Simulation summary

| formula | symmetry | case | functional | remark | result |
|---|---|---|---|---|---|
| CH$_4$S (solvent: water) | - | singlet; ligand, in any protonation state: methanethiolate | B3LYP-D4/C-PCM with no outer waters | - | S-H bond length of the most positive H 1.349 Å; zero-point energy 119.5 kJ/mol |
| substitutional Cl at the Ni site of the Σ5 (210)[001] symmetric tilt grain boundary in CsCl-type NiAl | - | 1 solute atom per 0.73 nm² | GGA-PBEsol | not checked against measurements; a lower, rearranged form isn't counted | Rice-Wang change in the work of separation per solute atom (negative if embrittling) (solute left where the cleavage finds it) -3.51 eV |
| pair of neutral Sb and Xe atoms in vacuum | - | zero of energy at infinitely separated atoms, lowest electronic state obtained | scalar-relativistic Hartree-Fock | not checked against measurements | interaction energy (1.4 Å apart) 75.66 eV; interaction energy (1.5 Å apart) 54.43 eV; interaction energy (1.6 Å apart) 39.34 eV; interaction energy (1.8 Å apart) 20.76 eV; interaction energy (2 Å apart) 11.26 eV; interaction energy (2.2 Å apart) 6.487 eV |
| reaction Mo((CH3)3CN)2(N(CH3)2)2* → Mo((CH3)3CN)(N(CH3)2)2* + (CH3)3CN* on Mo(110) precovered with 4.6 O per nm² | - | slab area 1.75 × 10⁻¹⁴ cm² per cell | RPBE//rev-vdW-DF2 | the reactant is unbound in this method, so this means little | activation barrier from the adsorbed reactant 0.30 eV |
| the reaction CH2CH* → CH2C* + H* on Rh(111) | - | - | optB88-vdW//rev-vdW-DF2 | the same calculation in rev-vdW-DF2 missed its lab check | activation barrier from the adsorbed reactant 0.17 eV |
| HfN | Fm$\bar{3}$m | Mo randomly substituted for Hf, Hf-site fraction 6%, overall site fraction 2.9/100 | LDA on PBEsol geometries | - | density of states at the Fermi level 0.29 states/(eV atom) |
| bare Si(100), with buckled dimers (p(2×2)) | - | surface Si atom (bonded to 3 Si, and to C of the adsorbate; 0.4 Å below the adsorbate-free surface's top heavy atom) beside intact adsorbed HCOOH, coverage 0.85 per nm² | HSE06 ΔSCF on r2SCAN+rVV10 geometries | at best metastable, as a reacted form is lower | core-level Si 2p3/2 binding energy (from the vacuum level of the adsorbate-free surface, calibrated to one measured line) 104.03 eV; core-level Si 2p3/2 binding-energy shift (relative to the substrate's own line) -0.26 eV |
| NiSi | Pnma | F migration by the interstitial mechanism, on the way F takes a site of Si and pushes that atom out | r2SCAN+rVV10 on rescaled r2SCAN geometries | not checked against measurements | migration barrier for diffusion along [010] (without zero-point energy) 0.66 eV; migration barrier for diffusion along [010] (with zero-point energy from r2SCAN) 0.63 eV |
| a-SiO$_2$ with an OH site density of 4.1 sites/nm² | - | (cyclopentadienyl)tris(dimethylamido)hafnium adsorbed on a full inhibitor layer of (dimethylamino)trimethylsilane (bound by SiMe3(NMe2) + H* → SiC3H9* + C2H7N; 2.8 per nm²), less one molecule per cell,, 1.45 nm² of surface per supercell | transition-state theory on rev-vdW-DF2//r2SCAN+rVV10 | not checked against measurements; one patch of a glass that a learned potential made; the slab has a lower form; with estimated vibrations | log10 of the rate constant of molecular desorption in s⁻¹ (150 °C) 12.2 |
| amorphous Si$_{36}$F$_8$O$_{68}$ representing fluorosilicate glass (SiOF) with 7 at.% F | - | one NO molecule, at the bottleneck in one periodic cell, closest contact 2.58 Å between N of the gas and F of the glass, opening centred 2.49 Å from the nearest atom of the undisturbed structure | PBE0-D3(BJ) on r2SCAN+rVV10 geometries | not checked against measurements; the glass is a bond-switching model; the search can miss sites where the gas takes an electron or reacts | barrier to permeation (highest point of the easiest path through the glass, relative to the free gas) 0.10 eV; barrier to diffusion (highest point of the easiest path through the glass, relative to the lowest site) 0.37 eV |
| gas-phase dissociation MoCp2F⁻ → MoCp2⁻ + F | - | - | ωB97M-V//ωB97X-D3(BJ) | not checked against measurements | dissociation energy at 0 K 4.78 eV |
| an isolated pair of neutral Sr and Os atoms | - | lowest electronic state found, head-on collision, by centre-of-mass energy | scalar-relativistic Hartree-Fock | not checked against measurements | distance of closest approach (at 300 eV) 0.947 Å; distance of closest approach (at 1000 eV) 0.704 Å; distance of closest approach (at 3000 eV) 0.517 Å |
| Lu-doped wurtzite Al$_{0.75}$Sc$_{0.25}$N with Lu on 8.33% of cation sites | - | fully relaxed Al$_{32}$Sc$_{12}$Lu$_4$N$_{48}$ supercell, one special quasi-random structure | HSE06 on r2SCAN+rVV10 geometries | this method missed its lab check | theoretical band gap (counting any defect levels) 4.65 eV |
| amorphous In-Ga-O with In:Ga = 1:5 | - | O atom (neighbours Ga at 1.81 Å (which has 3 O), Ga at 1.89 Å (4 O), In at 2.36 Å (6 O); 2.26 Å from the defect) at an O vacancy (charge +1; the missing O was bonded to 3 Ga; nearest metals Ga at 1.7 Å, Ga at 1.9 Å, Ga at 2.3 Å, In at 3.5 Å and Ga at 3.7 Å) | HSE06 on r2SCAN geometries | a learned potential made the glass; this form is never the stable one in HSE06 | net s spin on the atom (in its PAW sphere) 0.004 electrons; net p spin on the atom (in its PAW sphere) 0.083 electrons |
| reaction PtCl₂(CO)₂(g) + SiH₃N(CH₃)₂(g) → Pt(N(CH₃)₂)Cl(CO)₂(g) + SiH₃Cl(g) (ligand exchange) | - | - | PBE0-D3(BJ)//ωB97X-D3(BJ) | not checked against measurements | reaction enthalpy at 298 K 41.2 kJ/mol |
| gas-phase dissociative ionization e⁻ + Hnacnac → CH3NC(CH3)CHC(CH3)NH + CH3⁺ + 2 e⁻ | - | parent molecule: N,N'-dimethyl-2,4-pentanediimine (enamine) | r2SCAN-D4//ωB97X-D3(BJ) | - | thermochemical threshold energy at 0 K 13.02 eV |